Calculated properties

gaseous Ni(OH)(hfac), name: (hexafluoroacetylacetonato)(hydroxo)nickel by r2SCAN-D4//ωB97X-D3(BJ) (remark: not checked against measurements; a ground state's spin is unsure; this method's vertical and adiabatic electronic energies are in an impossible order, so at least one is poor) => ionization energy (adiabatic) 9.64 eV
gaseous AsMe2(NiPr2), name: (diisopropylamino)dimethylarsine by r2SCAN-D4//ωB97X-D3(BJ) (remark: not checked against measurements; the ion is at best metastable) => ionization energy (adiabatic) 6.82 eV
gaseous Mn(CO)2(CNMe), name: dicarbonyl(methyl isocyanide)manganese by ωB97M-V//ωB97X-D3(BJ) (remark: not checked against measurements) => ionization energy (adiabatic) 5.33 eV
gaseous MnCp(PF3), name: (cyclopentadienyl)(trifluorophosphine)manganese by ωB97M-V//ωB97X-D3(BJ) (remark: not checked against measurements) => ionization energy (adiabatic) 6.00 eV
gaseous Sc(OH)(OiPr), name: hydroxo(isopropoxo)scandium by ωB97M-V//ωB97X-D3(BJ) (remark: not checked against measurements) => ionization energy (adiabatic) 5.71 eV
gaseous NbF4(NHtBu), name: (tert-butylamido)tetrafluoroniobium by PBE0-D3(BJ)//ωB97X-D3(BJ) (remark: not checked against measurements; the ion is at best metastable) => ionization energy (adiabatic) 8.87 eV
gaseous SbMe(tBu), name: (tert-butyl)(methyl)antimony by ωB97M-V//ωB97X-D3(BJ) (remark: not checked against measurements) => ionization energy (adiabatic) 7.17 eV
gaseous Al(CH2SiMe3)Cl2, name: dichloro(trimethylsilylmethyl)aluminium by CCSD(T)//ωB97X-D3(BJ) (remark: not checked against measurements) => adiabatic ionization potential with rearrangement of the cation 9.12 eV, EA_ad 0.94 eV, first VDE of the corresponding monoanion 2.01 eV
gaseous NbF5(NCMe), name: (acetonitrile)pentafluoroniobium by ωB97M-V//ωB97X-D3(BJ) (remark: not checked against measurements) => adiabatic ionization potential with rearrangement of the cation 11.66 eV, vertical electron affinity EA_v 0.44 eV, anion VDE (anion is a weakly bound complex of fragments) 3.19 eV
gaseous Ti(CH2tBu)Cl2, name: dichloro(neopentyl)titanium by ωB97M-V//ωB97X-D3(BJ) (remark: not checked against measurements) => adiabatic ionization potential with rearrangement of the cation 7.14 eV
gaseous As(OiPr)2, name: diisopropoxoarsenic by ωB97M-V//ωB97X-D3(BJ) (remark: not checked against measurements) => ionization energy (adiabatic) 6.57 eV
gaseous WCl4(OiPr)2, name: tetrachlorodiisopropoxotungsten by PBE0-D3(BJ)//ωB97X-D3(BJ) (remark: not checked against measurements; the ion is at best metastable) => ionization energy (adiabatic) 9.02 eV
gaseous Sb(NEtMe)(OH), name: (ethylmethylamido)(hydroxo)antimony by ωB97M-V//ωB97X-D3(BJ) (remark: not checked against measurements) => ionization energy (adiabatic) 6.31 eV